- InPt2Te3 (P-3m1): PET-MAD-S 1.6 (machine-learned potential) frequency of the lowest Γ-point optical mode (negative values denote imaginary frequencies) 41.07 cm⁻¹
- ZrTiSi4 (Amm2): HSE06 computed band gap 0.0 eV
- CaRu2P2 (Fmmm): r2SCAN computed band gap 0.0 eV
- hcp Au (P63/mmc), +0.5% uniaxial strain along [11-20]: HSE12s (remark: doubtful: the k-mesh, or the interpolation on it, may be too coarse) frequency of the lowest Γ-point optical mode (negative values denote imaginary frequencies) 46.54 cm⁻¹